DFT results

[rev-vdW-DF2] a single Pd adatom on bare Ge(100), with buckled dimers (p(2×2)), including any reaction with the surface (remark: the same calculation in r2SCAN+rVV10 missed its lab check; an atom lies within the surface; it reacts with the surface, and a lower structure may well be missing): −E_ads, relative to the free atom (positive for stable adsorption) = 4.14 eV
[RPBE ΔSCF on r²SCAN+rVV10 geometries] Rh(111) (clean surface), C atom (bonded to 3 H and N, and to Rh of the surface) of intact adsorbed Ta(NMe2)5, surface concentration Γ = 1.01 nm⁻² (remark: not checked against measurements; at best metastable, as a reacted form is lower): C 1s binding energy plus the adsorbate-free surface's work function, minus the 1s binding energy of C bonded to 3 H and N in gas-phase Ta(NMe2)5 = -0.44 eV
[HSE06 on r²SCAN geometries] Ga-Zn-O in the amorphous phase (Ga:Zn at. ratio 1:1), Zn atom (bonded to 5 O; 3.67 Å from the defect) at an O vacancy with one H 2.8 Å away (charge -1; as H on metal; the missing O was bonded to 2 Ga and 1 Zn; the metals nearest to the vacant site are Ga at 1.5 Å, Zn at 1.9 Å, Ga at 2.1 Å, Zn at 3.3 Å and Ga at 3.4 Å) (remark: such values missed their lab check; a learned potential made the glass; metals trap two of the electrons): nuclear quadrupole coupling constant C_Q of ⁶⁷Zn = 35.3 MHz
[PBEsol ΔSCF on r²SCAN+rVV10 geometries] clean m-HfO₂(001), C atom (bonded to 3 H and C; one of 2 alike) of intact adsorbed AlMe2(OiPr), surface concentration Γ = 0.95 nm⁻² (remark: its lab check passed, but had no case like this; the surface is metastable, as it has a lower form; at best metastable, as a reacted form is lower; a bond of the surface opens): C 1s BE (vs. E_vac of the adsorbate-free surface, one-point calibration to experiment) = 290.11 eV
[PBEsol on HSE06 geometries] alpha-quartz SiO2 (P3221), Sn on Si's site next to interstitial Cu, charge +2, spin 1/2, about C1 symmetry: net spin magnetization summed over all Cu sites = 0.61 electrons, net spin magnetization summed over all O sites = 0.39 electrons, net spin magnetization summed over all Si sites = 0.00 electrons, net spin magnetization summed over all Sn sites = 0.00 electrons
[GGA-PBEsol] Cr at the coincidence interface of Ru(0001) with Si-terminated 3C-SiC(111), one solute atom per 0.76 nm², matched at 4:3 surface cells, rotated by 30°, SiC strained by 1.4% and 1.4% (remark: not checked against measurements; an idealized interface, with no sites tried inside the SiC): min E_seg vs. substitutional solute in bulk Ru (E_seg < 0: segregation favored) = 0.00 eV
[rev-vdW-DF2 on r²SCAN+rVV10 geometries] a-GeSe, reaction Ge-Ge + HF → Ge-F + H-Ge of one molecule with one Ge-Ge bond, for one 2.55 Å bond taken as typical, between an attacked Ge with 2 Se and 2 Ge nearest neighbours and a leaving Ge with 3 Se and 1 Ge at 105°, 115° and 132° to the bond (remark: the same calculation in r2SCAN+rVV10 missed its lab check on reaction energies; a learned potential made the glass): reaction energy relative to the gas-phase molecule and the pristine glass (negative = exothermic) = 0.16 eV
[harmonic transition-state theory on optB88-vdW//rev-vdW-DF2] reaction Mo(CH2CHCH2)Cp(CO)2* + O* → Mo(CH2CCH2)Cp(CO)2* + OH* on Mo(321) precovered with 10.8 O per nm², simulation cell of 1.67 nm² in the surface plane (remark: the same calculation in rev-vdW-DF2 missed its lab check on clean surfaces' barriers; an adsorbed state may be short-lived; it may split as it lands; the barrier may be far too high, as the path may not begin at the reactant's lowest pose; may be too fast, as any rise to the separated fragments isn't counted): log10 of the forward rate constant in s⁻¹ at 200 °C, per site at unit coverages = -21.9, log10 of the forward rate constant in s⁻¹ at 300 °C, per site at unit coverages = -16.4, log10 of the forward rate constant in s⁻¹ at 400 °C, per site at unit coverages = -12.5
[HSE06 hybrid DFT] 4H-SiC (P63mc), Sc on Si's site next to interstitial F, 4H polytype, charge -1, spin 1/2, on the quasi-cubic site of Si, about C1 symmetry, nucleus: Si with 1 F at 1.88 Å and 4 C at 1.89 to 1.97 Å, 1.92 Å from the atom with the most spin (remark: this charge is never the stable one; the isotropic part lacks core polarization): ²⁹Si A-tensor principal component of least magnitude = 26.3 MHz, median-magnitude eigenvalue of A(²⁹Si) = 27.9 MHz, ²⁹Si A-tensor eigenvalue of greatest magnitude = 28.7 MHz
[harmonic transition-state theory on rev-vdW-DF2] *Mo(PF₃)₃ → *Mo(PF₃)₂ + *PF₃ on β-Mo₂N(001) (Mo/N-terminated) (remark: this method missed its lab check on barriers; an earlier saddle may be higher; further bonds break past the saddle): log10(kf/s⁻¹) at 200 °C = 9.2, log10(kf/s⁻¹) at 300 °C = 9.8, log10(kf/s⁻¹) at 400 °C = 10.2, log10(k_rev/s⁻¹) at 300 °C, per site at unit coverages = 9.0
[GGA-PBEsol] SnO₂ (P4₂/mnm), rutile structure, uniaxial tensile stress along [001] (remark: past the first instability in r2SCAN): tensile Cauchy stress σ at a strain of 22.5% = 32.4 GPa, tensile Cauchy stress σ at a strain of 25% = 33.1 GPa, tensile Cauchy stress σ at a strain of 27.5% = 33.4 GPa, tensile Cauchy stress σ at a strain of 30% = 33.4 GPa, tensile Cauchy stress σ at a strain of 32.5% = 33.3 GPa, tensile Cauchy stress σ at a strain of 35% = 32.8 GPa
[HSE06 on r²SCAN+rVV10 geometries] rs-Al₀.₆₇Sc₀.₃₃N doped with 4.17 cation% Si and 4.17 anion% C, fully relaxed, single Al₃₀Sc₁₆Si₂C₂N₄₆ SQS (remark: the same calculation in r2SCAN+rVV10 missed its lab check): relative energy (wurtzite phase = 0) = 164.3 meV per formula unit